Simulation summary

At the LC-ωPBE-D3(BJ)/SMD//B3LYP-D4 level, water-induced Si–Ge bond scission in aqueous SiH(OH)2-GeH3 (a molecular model of SiGe) (associative route in pure H₂O, 3 explicit waters in addition to the reactants) (remark: this method missed its lab check; in ωB97M-V/SMD it lies below a neighboring minimum, so is no barrier from that side) shows a first transition-state free energy referenced to the reactants at infinite separation (silicon–oxygen bond formation, 25 °C) of 55.3 kJ mol⁻¹, a relative Gibbs energy of the third transition state (hydrogen transfer, 25 °C, separated reactants = 0) of 80.4 kJ mol⁻¹ and a fourth transition-state free energy with respect to infinitely separated reactants (hydrogen transfer, 25 °C) of 56.4 kJ mol⁻¹.
According to LC-ωPBE-D3(BJ)/SMD//B3LYP-D4, the aqueous cleavage of the Si-O bond of SiF3-OSiH3 (a cluster model of SiO2) by NH3 (3 further explicit waters, etchant at 1 mol/L, associative path) (remark: this method missed its lab check; no saddle was found, so a constrained structure stands in for it) has a first transition-state free energy referenced to the reactants at infinite separation (silicon–oxygen bond formation, 25 °C) of 35.2 kJ mol⁻¹.
According to DLPNO-CCSD(T)/CBS//B3LYP-D4 plus ωB97M-V/SMD solvation, the aqueous SiH3-Br + F⁻ reaction (Si–Br scission) (plus 3 explicit H2O, etchant conc. 1 M, proceeding associatively) (remark: this method missed its lab check; no saddle was found, so a constrained structure stands in for it; in ωB97M-V/SMD it lies below a neighboring minimum, so is no barrier from that side) has a first transition-state free energy referenced to the reactants at infinite separation (silicon–fluorine bond formation, 25 °C) of 30.3 kJ mol⁻¹.
According to PBE0-D3(BJ)/SMD//B3LYP-D4, the reaction in which H2O2 oxidizes the Si–Ge bond of Si(OSiH3)3-GeH3, a molecular model of SiGe underneath its native oxide, in water (3 additional explicit water molecules, 1 M etchant, stepwise oxidation) (remark: this method missed its lab check; in ωB97M-V/SMD it lies below a neighboring minimum, so is no barrier from that side) has a G(TS1) − ΣG(isolated reactants) at 25 °C (Si–O bond formation and 4 H transfers) of 98.4 kJ mol⁻¹.